ZnCu$_{11}$Y (C2/m, monoclinic)
functional: r²SCAN
average Bader charge of Y: 1.77 e
average Bader charge of Cu: -0.17 e
average Bader charge of Zn: 0.05 e

CoZn$_2$Cl$_6$ (C2/c, monoclinic)
functional: r2SCAN+U+rVV10
average Bader charge of Zn: 1.18 e
average Bader charge of Co: 1.25 e
average Bader charge of Cl: -0.60 e

In$_4$AgPtSr$_2$ (Amm2, orthorhombic)
functional: r²SCAN
average Bader charge of Sr: 1.36 e
average Bader charge of Pt: -1.47 e
average Bader charge of Ag: -0.85 e
average Bader charge of In: -0.10 e

Ag$_7$Pt$_4$ (Cm, monoclinic)
functional: r²SCAN
average Bader charge of Pt: -0.29 e
average Bader charge of Ag: 0.17 e

Am2Ti2O7 (Cmc21)
functional: r²SCAN
average Bader charge of Am: 2.13 e
average Bader charge of Ti: 2.30 e
average Bader charge of O: -1.27 e

IrRuZrY (P4mm, tetragonal)
functional: r²SCAN
average Bader charge of Y: 1.62 e
average Bader charge of Zr: 1.68 e
average Bader charge of Ru: -1.52 e
average Bader charge of Ir: -1.77 e

KPbVCl6 (P312)
functional: r2SCAN+U+rVV10
average Bader charge of K: 0.87 e
average Bader charge of Pb: 1.35 e
average Bader charge of V: 1.80 e
average Bader charge of Cl: -0.67 e

Hg2AlSbCl4 (Pbcn)
functional: r2SCAN+rVV10
average Bader charge of Hg: 0.21 e
average Bader charge of Al: 2.46 e
average Bader charge of Sb: 0.38 e
average Bader charge of Cl: -0.82 e

Al$_2$Au$_4$Hf (R-3m, rhombohedral)
functional: r²SCAN
average Bader charge of Hf: 1.85 e
average Bader charge of Au: -1.40 e
average Bader charge of Al: 1.88 e

PtPd$_6$Ca$_3$B$_2$ (R-3m, rhombohedral)
functional: r²SCAN
average Bader charge of Ca: 1.39 e
average Bader charge of Pd: -0.55 e
average Bader charge of Pt: -1.12 e
average Bader charge of B: 0.12 e

AlNbB$_4$ (P6/mmm, hexagonal)
functional: r²SCAN
average Bader charge of Nb: 1.31 e
average Bader charge of Al: 2.35 e
average Bader charge of B: -0.92 e

GaNiLu (Pnma, orthorhombic)
functional: r²SCAN
average Bader charge of Lu: 1.57 e
average Bader charge of Ni: -1.03 e
average Bader charge of Ga: -0.54 e

CsMo3Te3 (P63/m)
functional: r2SCAN+rVV10
average Bader charge of Cs: 0.77 e
average Bader charge of Mo: 0.48 e
average Bader charge of Te: -0.74 e

NbMoB2 (Pmc21)
functional: r²SCAN
average Bader charge of Nb: 1.26 e
average Bader charge of Mo: 0.60 e
average Bader charge of B: -0.93 e

Y$_6$Ge$_2$PSe$_3$ (C2/m, monoclinic)
functional: r²SCAN
average Bader charge of Y: 1.78 e
average Bader charge of Ge: -2.10 e
average Bader charge of P: -1.99 e
average Bader charge of Se: -1.49 e

2H-TaSe$_2$ (P6$_3$/mmc, hexagonal)
functional: r2SCAN+rVV10
average Bader charge of Ta: 1.64 e
average Bader charge of Se: -0.82 e

Ni8RuS8 (Fm-3m)
functional: r²SCAN
average Bader charge of Ni: 0.49 e
average Bader charge of Ru: 0.72 e
average Bader charge of S: -0.58 e

K4Zn2SnSi (Amm2)
functional: r²SCAN
average Bader charge of K: 0.73 e
average Bader charge of Zn: -0.28 e
average Bader charge of Sn: -1.22 e
average Bader charge of Si: -1.13 e

GaNpO$_6$H$_2$ (P-1, triclinic)
functional: r²SCAN
average Bader charge of Ga: 2.07 e
average Bader charge of Np: 3.00 e
average Bader charge of O: -1.05 e
average Bader charge of H: 0.61 e

NaSb$_5$O$_8$ (P-1, triclinic)
functional: r²SCAN
average Bader charge of Na: 0.90 e
average Bader charge of Sb: 1.91 e
average Bader charge of O: -1.31 e

Cs8Au3Cl4 (C2/m)
functional: r2SCAN+rVV10
average Bader charge of Cs: 0.78 e
average Bader charge of Au: -0.82 e
average Bader charge of Cl: -0.86 e

RuCaO$_3$ (Pnma, orthorhombic)
functional: r²SCAN
average Bader charge of Ca: 1.60 e
average Bader charge of Ru: 1.83 e
average Bader charge of O: -1.14 e

CsSbS$_2$ (P2$_1$/c, monoclinic)
functional: r2SCAN+rVV10
average Bader charge of Cs: 0.82 e
average Bader charge of Sb: 1.16 e
average Bader charge of S: -0.99 e

AgGeO3 (Pmma)
functional: r2SCAN+rVV10
average Bader charge of Ag: 1.07 e
average Bader charge of Ge: 2.45 e
average Bader charge of O: -1.17 e